Calculated properties

* the gas-phase dissociative electron attachment e⁻ + InMe3(PH3) → InMe2(PH3) + CH3⁻: B2GP-PLYP-D3(BJ)//ωB97X-D3(BJ) (remark: not checked against measurements) thermochemical threshold energy at 0 K 2.77 eV
* a free-standing (011) film of 8 cation layers cut from polar orthorhombic (Pca21) Hf0.5Zr0.5O2, polar axis c, Hf and Zr in alternate planes, with 4 H2O taken up on each face and 1 × (H⁺ taken off on the positive face and H⁺ added on the negative face) per 37 Å² cell: r2SCAN+rVV10 (remark: not checked against measurements) change from the bulk in the spacing between cation layers 1 and 2 (counted from the polarization's positive face) -7.8 %, change from the bulk in the spacing between cation layers 2 and 3 (counted from the polarization's positive face) 3.4 %, change from the bulk in the spacing between cation layers 3 and 4 (counted from the polarization's positive face) -1.2 %, change from the bulk in the spacing between cation layers 4 and 5 (counted from the polarization's positive face) 0.8 %, change from the bulk in the spacing between cation layers 5 and 6 (counted from the polarization's positive face) -0.6 %, change from the bulk in the spacing between cation layers 6 and 7 (counted from the polarization's positive face) 1.3 %
* clean Ru(0001) surface, bis(ethylcyclopentadienyl)ruthenium adsorbed on a full inhibitor layer of butanoic acid (bound by nPrCOOH → C4H7O2* + ½ H2; 6.3 per nm²), less one molecule per cell,, surface cell area 1.57 nm²: r2SCAN+rVV10 (remark: not checked against measurements) molecular adsorption energy (negative if bound) -0.52 eV
* gaseous ZnEt(NMe3), name: ethyl(trimethylamine)zinc: ωB97M-V//ωB97X-D3(BJ) (remark: not checked against measurements) adiabatic electron affinity (the anion is in loosely held pieces) 0.59 eV
* diamond cubic silicon in #227, V_{Si}–V_{Si} complex, total spin moment of 0 μB in the 0 charge state and 1 μB in the -1 charge state: DD-r2SCAN (remark: may be a broken-symmetry spin state; the spin is unsure; from an extrapolated curve; such barriers missed their lab check, and real ones can be far lower) classical capture barrier from the configuration-coordinate curves (hole capture at charge -1) 0.51 eV
* Ni/Si-terminated NiSi(111) with adsorbed CHCHCHCC: r2SCAN+rVV10//rev-vdW-DF2 (remark: the same calculation in rev-vdW-DF2 missed its lab check) formation energy (against CH4(g) and H2(g)) 6.62 eV
* isolated Co adatom on Cu(111) with 25% In in the top layer: r2SCAN+rVV10 (remark: the added element's arrangement is assumed) distance to the nearest Cu atom (at the easiest hop's saddle) 2.24 Å, height above the clean surface's outermost atom (at the easiest hop's saddle) 1.24 Å, Bader charge (at the easiest hop's saddle) 0.16 e, magnitude of its Hirshfeld spin moment (at the easiest hop's saddle) 2.08 μB
* the first transition state in the aqueous cleavage of the Si-O bond of SiF3-OPO(OH)2 (a cluster model of phosphosilicate glass) by HF, 3 further explicit waters, etchant at 1 mol/L, associative path; at this point: Si-F forms and H transfer: ωB97M-V/SMD//B3LYP-D4 Si-O Wiberg bond order (bond to the leaving group) 0.71, intrinsic atomic orbital charge on the central Si 2.11 e, intrinsic atomic orbital charge on the leaving O -0.98 e, Si-F Wiberg bond order (forming bond) 0.18
* gaseous SeHI⁺, doublet, cation of: hydridoiodoselenium: ωB97X-D3(BJ) Se-H distance 1.475 Å, Se-I distance 2.387 Å, H-Se-I angle 96 degrees
* amorphous phase of SiO2, one CH4 molecule, most stable site in a single supercell, center 3.51 Å from the nearest unperturbed host atom, shortest guest–host distance d(H–O) = 2.87 Å: r2SCAN+rVV10 (remark: not checked against measurements; a learned potential made the glass) solution energy (from the free gas, negative if bound) -0.38 eV, zero-point correction to the solution energy 0.03 eV
* association complex formed by ZnCl2 and AlH(CH3)2 in the gas phase before they exchange ligands to yield ZnHCl and Al(CH3)2Cl, singlet spin state: PBE0-D3(BJ)//ωB97X-D3(BJ) (remark: not checked against measurements) enthalpy at 298 K relative to the separated reactants -96.5 kJ/mol
* low-density a-InGaZnO4 (ρ = 4.75 g/cm³), O atom (of a hydroxyl; neighbours Ga at 2.04 Å (which has 5 O), In at 2.26 Å (5 O), In at 2.42 Å (6 O); H at 0.976 Å; 0.98 Å from the defect) at interstitial H (charge +1; as a hydroxyl; nearest metals Ga at 2.5 Å, In at 2.8 Å, In at 2.9 Å, In at 3.0 Å and In at 3.0 Å): HSE06 on r2SCAN geometries (remark: such values missed their lab check; a learned potential made the glass; includes a lasting rearrangement of the glass) quadrupole coupling C_Q of ¹⁷O -5.44 MHz, field-gradient asymmetry η 0.47